Crystal  Symmetry  Method  Remark  Result
InPbSb  P63mc  r2SCAN  doubtful  electronic DOS in a window of about ±0.2 eV centered on the Fermi energy 0.301 states/eV per atom
Ag<sub>3</sub>PSe<sub>4</sub>  P-43m, no. 215  r2SCAN  -  electronic DOS in a window of about ±0.2 eV centered on the Fermi energy 0.113 states/eV per atom
SrAu4In  F-43m  rSCAN  -  electronic DOS in a window of about ±0.2 eV centered on the Fermi energy 0.547 states/eV per atom
WYbF₆  Fm3̄m  r2SCAN  doubtful: the average over energy may be far from the value at the Fermi level itself, and can even change the other way  electronic DOS in a window of about ±0.2 eV centered on the Fermi energy 1.868 states/eV per atom
PtCuZn<sub>4</sub>  C2/m, no. 12  r2SCAN  -  electronic DOS in a window of about ±0.2 eV centered on the Fermi energy 0.282 states/eV per atom; unscreened plasma energy averaged over polarisation directions 7.683 eV; (ρλ)_avg over directions 8.867 10⁻¹⁶ Ω m²
Mg<sub>4</sub>Al  Immm, no. 71  HSE06  -  electronic DOS in a window of about ±0.2 eV centered on the Fermi energy 0.329 states/eV per atom
ReMoB<sub>2</sub>  Amm2, no. 38  LDA  -  electronic DOS in a window of about ±0.2 eV centered on the Fermi energy 0.453 states/eV per atom; Fermi-surface average of v<sub>F</sub> 6.012 10⁵ m/s
MgYIr2Ge2  P-3m1  LDA  -  electronic DOS in a window of about ±0.2 eV centered on the Fermi energy 0.440 states/eV per atom